Calculated properties

## MgSnGe2O4, ultrathin sheet
HSE06 hybrid DFT results
remark: doubtful: it includes the strain energy of another functional's geometry
energy of mixing from MgSn3O4 and MgGe3O4 as such sheets: -1.932 meV/atom